Calculated properties

| compound | system | functional | remark | result |
|---|---|---|---|---|
| C interstitial near the Al2O3/4H-SiC(0001) interface | 4.4 Å into the 4H-SiC from interface 1, the Si face, (0001), of 4H-SiC against Al2O3, bonded to 1 C + 2 Si at charge +2, bonded to 1 C + 3 Si at charge -2 | TASK | one site in one model; shallow levels aren't counted | trap charge state in equilibrium with E_F at E_v of 4H-SiC 2 e; lowest-formation-energy charge state at the 4H-SiC conduction band minimum -2 e |
| tetragonal perovskite TiPbO3 | Er-on-Pb substitution, in the growth that favours it most, with chemical potentials relative to the elements of -5.83 eV for Er and 0 eV for Pb | r2SCAN with HSE06 band edges | the guest's 4f shell is frozen; not checked against measurements | formation energy in the +1 charge state with the Fermi level at the valence band maximum -1.64 eV; formation energy in the 0 charge state with the Fermi level at the valence band maximum 1.33 eV; formation energy for E_F in the middle of the band gap -0.11 eV |
| amorphous In-Ga-Zn oxide (In:Ga:Zn = 1:4:1) | Ga atom (bonded to 5 O; 3.44 Å from the defect) at an O vacancy (charge 0; the missing O was bonded to 1 In, 1 Ga and 1 Zn; nearest metals In at 2.3 Å, Zn at 2.3 Å, Ga at 2.6 Å, Ga at 2.6 Å and Zn at 3.2 Å) | LAK on r2SCAN geometries | such values missed their lab check; a learned potential made the glass; it may ionize in a larger cell; includes a lasting rearrangement of the glass | ⁷¹Ga quadrupole coupling constant (C_Q) -17.6 MHz |
| monoclinic Ga2O3 | pair made of a Ga monovacancy and a Hf-on-Ga substitution, charge -1, spin 1/2, on the Ga site with 4 O at a mean 1.84 Å and the Ga site with 4 O at a mean 1.84 Å, about Cs symmetry, nucleus: Ga with 4 O at 1.83 to 1.86 Å, 4.28 Å from the atom with the most spin | HSE06 | this charge is never the stable one; the isotropic part lacks core polarization | principal value of A(⁶⁹Ga) closest to zero -3.85 MHz; middle principal value of A(⁶⁹Ga) by magnitude -4.68 MHz; gallium-69 hyperfine parameter along the principal axis of strongest coupling -4.80 MHz |
| (101)-oriented alpha-cristobalite SiO2 with 4.9 Q3 Si-OH surface sites per nm² | band of the antisymmetric C-H stretch of CH3 bonded to C (4 modes per cell) at the reacting site after the step O-HfCl3* + iPrOH → O-HfCl2(OiPr)* + HCl (earlier: HfCl4 binds at O-H and loses Cl as HCl), 1.6 nm² cell | r2SCAN+rVV10 | the product may have lower forms | average length of the stretching bonds 1.093 Å; Cartesian interatomic force constant along the bond 30.0 eV/Å² |
| SiH3Cl* → SiH2Cl* + H* step on Si-terminated TaSi2(10-12) at a N(CH3)2 precoverage of 3.9 nm⁻² | 1.53 nm² cell | optB88-vdW//rev-vdW-DF2 | the same calculation in rev-vdW-DF2 missed its lab check on clean surfaces' barriers; the saddle has no imaginary mode on a rigid slab; the layer rearranges into a higher form than its reference, and a lower one may exist; any barrier to entering the layer is left out | energy of the activated complex relative to the reactant in the gas phase -0.10 eV |
| hexagonal La2O3 | Sn-on-La substitution, net spin 0 μB at charge +1 and 1 μB at charge 0, in a metastable form at charge +1 | HSE06 | one charge is never the lowest (negative U) | total mass-weighted distortion ΔQ (+1/0) 3.72 amu^½ Å; largest atomic displacement between the +1 and 0 charge states 0.20 Å |
| the reaction Si3H8* → SiH3SiH2* + SiH3* on Si-terminated NiSi2(111) precovered with 1.7 PF3 per nm² | 1.15 nm² cell | optB88-vdW//rev-vdW-DF2 | the same calculation in rev-vdW-DF2 missed its lab check on clean surfaces' barriers; any barrier to entering the layer is left out; only an estimate, as no saddle converged | energy of the activated complex relative to the reactant in the gas phase 0.17 eV |
| diamond-cubic Ge | substitutional Ag dopant, at the measured lattice, charge -2, spin 1/2, about Cs symmetry, nucleus: Ge with 3 Ge at 2.43 to 2.45 Å and 1 Ag at 2.48 Å, with the most spin | PBEsol on HSE06 geometries | probably depends on the cell's size; sensitive to the k-mesh | N↑ − N↓ in the atom's Voronoi cell 0.157 electrons |
| monoclinic HfO2, space group P21/c, with Ce substituted on 12.5% of the cation sublattice | clamped to the polar phase's (001) plane at +2% biaxial strain, in its own lowest orientation, one quasi-random Hf28Ce4O64 cell | LDA | not checked against measurements | energy relative to the polar o-phase (Pca2_1) film -52.2 meV per formula unit |
| adsorbate-free Rh(111) | band of the C-H stretch of CH bonded to two C and Co (5 modes per cell) at the reacting site after the step CoCp(CO)2 → Co(C5H5)(CO)* + CO*, 1.0 nm² cell | PBEsol | such values missed their lab check in r2SCAN+rVV10; the product may have lower forms | intensity-weighted band center in the harmonic approximation 3150 1/cm |
| CH3CH2CH3 adsorbed on the ZrAl3(110) surface, D0₂₃ structure, Al-terminated | - | rev-vdW-DF2 | - | adsorption zero-point energy difference, adsorbed minus free state 0.01 eV; net QTAIM charge on the adsorbate -0.07 e; work function change upon adsorption at one adsorbate per 1.47 nm² -0.07 eV; highest harmonic wavenumber of the adsorbate 3002 1/cm |